Simulation summary

At the HSE06 level, MoCu4Al3 [P4/mmm] shows a density of states within about 0.2 eV of the Fermi energy of 0.386 states/eV per atom, a VRH shear modulus G of 49.43 GPa, a Hill-averaged Young's modulus of 132.9 GPa, a c11 of 232.8 GPa, a c12 of 68.94 GPa and a c13 of 132.8 GPa. According to LDA, SrMgRh2Ge2 [P-3m1] has a density of states within about 0.2 eV of the Fermi energy of 0.529 states/eV per atom. At the optB86b-vdW+U level, YIrSi3 [I4mm] shows a density of states within about 0.2 eV of the Fermi energy of 0.280 states/eV per atom. At the LAK level, Ta2W2Ru [I4/mmm] shows a density of states within about 0.2 eV of the Fermi energy of 0.635 states/eV per atom. At the PBEsol level, Mg2YAg3 [P4/mmm] shows a density of states within about 0.2 eV of the Fermi energy of 0.523 states/eV per atom, a VRH shear modulus G of 32.46 GPa, a Hill-averaged Young's modulus of 84.42 GPa, a c11 of 93.23 GPa, a c12 of 55.33 GPa and a c13 of 58.66 GPa. At the optB86b-vdW level, TaNi5 [P-62m] shows a density of states within about 0.2 eV of the Fermi energy of 0.792 states/eV per atom. At the PBEsol level, PdGe [P4/nmm] shows a density of states within about 0.2 eV of the Fermi energy of 0.219 states/eV per atom, an average v_F of 7.549 10⁵ m/s, an intraband plasma frequency ω_p (isotropic average) of 5.484 eV, a bare in-plane plasma frequency ω_p,ab of 5.191 eV, a c-axis Drude plasma frequency of 6.026 eV and a (ρλ)_avg over directions of 16.70 10⁻¹⁶ Ω m². According to LDA, MgCuPdAu [Pmmm] (in the unit cell of MgPtPdAu) has a density of states within about 0.2 eV of the Fermi energy of 0.233 states/eV per atom and an average v_F of 8.292 10⁵ m/s.